DFT results

orthorhombic beryllium silicon nitride (space group Pna2₁) was studied in r2SCAN+rVV10, where its bulk modulus equals 238 GPa.

Within the study of adsorption in HSE06 (starting from r2SCAN's structures), the (01-12) surface of delafossite AgScO2 (space group R-3m) is found to have an adsorption energy of H by HSE06 of 0.37 eV.

Within r2SCAN+rVV10, a (110) slab of PbSn (space group F4̄3m) is found to have a work function of 4.13 eV.

Within DFT (r2SCAN), Rh₂ZnB (space group Cmcm) is found to have a volume of 11.8 Å³ per atom.

KV₄O₉ (space group Pc) was studied in r2SCAN+U, where its swelling on filling with Li equals 6.7 %, its mean voltage on filling with Li equals 3.30 V, its energy above rivals once filled with Li equals 24 meV per atom and its mean binding energy of Li in the voids equals 3.30 eV.

Within DFT (r2SCAN), Sr2TcO4 (space group I4/mmm) is found to have a bulk modulus of 142 GPa.

Within DFT (r2SCAN), β-V₂O(PO₄) (space group I4₁/amd) is found to have a density of 3.94 g/cm³, an energy above competing phases of -2 meV/atom, a cohesive energy of 5.91 eV/atom and a states at Fermi level of 0.13 per eV per atom.

BaSbF₅ (space group Pbcm) was studied in DFT (r2SCAN), where its energy of formation equals -3.27 eV per atom.

Within DFT (r2SCAN), a (112̄2) slab of Zr₅Sn₃P (space group P6₃/mcm) is found to have a surface energy of 1.50 J/m².

A (111) slab of C15 CaPt₂ (space group Fd3̄m) was studied in r2SCAN+rVV10, where its work function equals 3.13 eV.

Within r2SCANh, La₂₄LuGa₇O₄₈ (space group Cm) is found to have a net moment of 0.00 μB per atom.

Within DFT (r2SCAN), the (10-12) surface of Zr5Pb3Te (space group P63/mcm) is found to have a work function of 3.65 eV.

Within DFT (r2SCAN), a (303̄1) slab of ordered Zr₀.₂₅Ti₀.₇₅ (space group P6₃/mmc) is found to have a work function of 3.79 eV.

Within DFT (r2SCAN), Sc₂Ir₃Si₄ (space group Cmce) is found to have a calculated band gap of 0.00 eV.

A (101) slab of HfNi₂Al₅ (space group I4/mmm) (no spin) was studied in DFT (r2SCAN), where its work function equals 4.50 eV.

Within the study of adsorption in HSE06+D4 (starting from r2SCAN's structures), a (0001) slab of Sc₄In₂O₉ (space group P3̄c1) is found to have an adsorption energy of F by HSE06+D4 of 0.945 eV.

Vanadium replacing Zr in monoclinic zirconium oxide was studied in the study of a defect (r2SCAN, against HSE06's band edges), where its defect's formation energy in mid-gap, under the growth that favours it equals 1.06 eV.

A (201) slab of Sc₃TiN₄ (space group Cmmm) was studied in the study of adsorption in HSE06 (starting from r2SCAN's structures), where its adsorption energy of O by HSE06 equals 0.331 eV.

Within DFT (r2SCAN), a (112̄3) slab of Ba₃O (space group R3̄) is found to have a surface energy of 0.20 J/m².

Within DFT (r2SCAN), Ca47MoSn16O16 (space group I4/mmm) is found to have a density of 3.87 g/cm³, an energy above competing phases of 41 meV/atom, a cohesive energy of 4.27 eV/atom and a states at Fermi level of 0.05 per eV per atom.

Within DD-r2SCANH with spin-orbit coupling, Cs2Mo4O13 (space group P-1) is found to have a calculated band gap of 5.99 eV.

ScCu₃Al₂ (space group P6₃/mmc) was studied in DFT (r2SCAN), where its calculated band gap equals 0.00 eV.

Na₃TlFe₂O₆ (space group C2/m) (ion: Cu, by: interstitial, directions: 1) was studied in r2SCAN+U (on a learned potential's structures, which DFT didn't relax again where its forces were small, with any size correction from that potential's own relaxations), where its migration barrier for interstitial Cu along the easiest path equals 0.096 eV.

Within DFT (r2SCAN), ZrRhAs (space group F4̄3m) is found to have a volume of 18.7 Å³ per atom.